DFT (r2SCAN) run on Ti4Cu (I4/mmm) (remark: doubtful) finished: electron-phonon resistivity at 300 K = 130.9 μΩ cm
DFT (PBEsol) run on tetragonal In4CuAu (#97) finished: bulk modulus K = 78 GPa